Calculated properties

compound	space group	system	method	remark	surface energy [J/m2]
YP₅(001) surface	P2₁/m	15.5 Å thick layer	LDA	doubtful: it includes the strain energy of another functional's geometry	1.53